Computed values

[HSE06] In2W3O12 (Ia-3d, No. 230): calculated lowest direct bandgap = 5.81 eV
[r2SCAN+U] ordered Mg0.75Cd0.25VF4 (Immm, No. 71): net magnetization = 0.00 μB per atom
[PBE0] BeSi4O9 (Ccc2): calculated lowest direct bandgap = 8.53 eV, ρ_calc = 2.49 g/cm³, decomposition energy ΔE_d (compound minus competing phases) = 36 meV per atom
[r2SCAN] Cu3MgGaGeO6 (C2), (13-1) surface: surface energy γ = 0.89 J m-2
[r2SCAN+rVV10] Y4BiS2 (Cmcm, No. 63), (012) slab: vacuum work function = 3.58 eV
[r2SCAN] CsRh3O6 (C2/m): modulus of elasticity in shear = 25 GPa, Young's modulus of elasticity = 67 GPa
[r2SCAN+rVV10] YGaTe (P4/nmm): cell volume per atom = 25.7 Å3/atom
[HSE06] Bi2NiO6 (P42/mnm): calculated band gap E_g = 0.78 eV